DFT results

WMoSe4 (C2/m), sheet, 1 layer
functional: PBE+D3(BJ)
EA: 3.65 eV

Ga₃Al₂P₃As₂(112̄0) surface (No. 160), 7.8 Å film
functional: GGA-PBE
EA: 4.25 eV

Al₂SeS, S-site As (AsS) in a sheet, 1 in 8
functional: HSE06@PBE
EA: 5.00 eV

GaAl₂Sb₂As(100) surface (No. 44), 10.7 Å film
functional: r2SCAN+D3(BJ)
EA: 4.20 eV